Computed values

Q: What does optB88-vdW//rev-vdW-DF2 give for RuCl₄(g) + 4/3 SiH₃CH₃(g) → Ru(s) + 4/3 SiCl₃CH₃(g) + 2 H₂(g) (remark: this method missed its lab check, putting depositions too far uphill)?
A: The electronic reaction energy is -5.23 eV, the reaction free energy with each gas at 1 bar (200 °C) is -5.57 eV, the reaction free energy with each gas at 1 bar (300 °C) is -5.63 eV and the reaction free energy with each gas at 1 bar (400 °C) is -5.70 eV.

Task: estimate the RPBE//rev-vdW-DF2 result for the RhF<sub>6</sub>/HCHO process for Rh, RhF<sub>6</sub>(g) + 3 HCHO(g) → Rh(s) + 3 CO(g) + 6 HF(g) (remark: this method missed its lab check, putting depositions too far uphill).
Answer: electronic reaction energy -6.30 eV, reaction free energy with each gas at 1 bar (200 °C) -9.80 eV, reaction free energy with each gas at 1 bar (300 °C) -10.50 eV and reaction free energy with each gas at 1 bar (400 °C) -11.20 eV

Q: What does RPBE//rev-vdW-DF2 give for the reaction MoH2Cp2(g) + 2 CH3CH(CH3)OH(g) → Mo(s) + 2 cyclo[CH2CH2CH2CHCH](g) + 2 CH3C(CH3)O(g) (remark: this method missed its lab check, putting depositions too far uphill)?
A: The electronic reaction energy is -1.20 eV, the reaction free energy with each gas at 1 bar (200 °C) is -2.16 eV, the reaction free energy with each gas at 1 bar (300 °C) is -2.37 eV and the reaction free energy with each gas at 1 bar (400 °C) is -2.57 eV.

Q: What does optB88-vdW//rev-vdW-DF2 give for the reaction Ir(C2H4)2Cp(g) + 5/2 HCHO(g) → Ir(s) + 9/2 C2H4(g) + 5/2 CO(g) (remark: this method missed its lab check, putting depositions too far uphill)?
A: The electronic reaction energy is 0.59 eV, the reaction free energy with each gas at 1 bar (200 °C) is -2.29 eV, the reaction free energy with each gas at 1 bar (300 °C) is -2.85 eV and the reaction free energy with each gas at 1 bar (400 °C) is -3.41 eV.